Calculated properties

According to HSE06 on r²SCAN geometries, an O atom (bonded to 2 In and 1 Ga at 1.88 to 2.22 Å) in amorphous InGaZnO4 of low density (5.53 g/cm³) (defect-free, quenched sample 2) (remark: such values missed their lab check; a learned potential made the glass) has a ¹⁷O quadrupolar coupling constant C_Q of -3.86 MHz.